DFT results

PdSnS4 (P-1) by r2SCAN+D3(BJ) => calculated band gap 0.68 eV
Ca3PbMo2O10 (Pmm2) by HSE06 hybrid DFT => calculated band gap 3.44 eV
Mg5In6Ga (Immm), (001) face, 20.2 Å film by HSE06 hybrid DFT => calculated band gap 0.00 eV
ZrTiAs (I4/mmm) by HSE06 hybrid DFT => calculated band gap 0.00 eV
NaAcPb2S4 (I4/mmm) by DFT (PBEsol) => calculated band gap 0.77 eV
Ag3Al (C2/m) by HSE06 hybrid DFT => calculated band gap 0.00 eV
HfAu5 (Cmmm), (010) face, 12.0 Å film by HISS => calculated band gap 0.00 eV
Sr2YAgSe4 (P2/m) by HSE06 hybrid DFT => calculated band gap 1.68 eV
Ca6Pt5Ag (Cmmm), (010) face, 22.0 Å film by HISS => calculated band gap 0.00 eV
Hg2Zn2S3Te (P3m1) by HISS => calculated band gap 0.00 eV
HfTiSi (Pnma) by HSE06 hybrid DFT => calculated band gap 0.00 eV
Ca6Mg2O (Fm-3m) by r2SCAN meta-GGA => calculated band gap 0.00 eV